{"formula": "tetragonal AgInSe₂ (110)/tetragonal InGaAs₂ (112) [zincblende (110)], fit 2", "xc": "r2SCAN+rVV10", "work of separation [J/m²]": 1.15, "shortest distance across [Å]": 2.45, "interface dipole [eV]": 0.26}
{"formula": "cubic TiN (100)/hexagonal HfB₂ (101̄1)", "xc": "r2SCAN+rVV10", "work of separation [J/m²]": 2.03, "shortest distance across [Å]": 2.35, "contact potential [eV]": -1.49}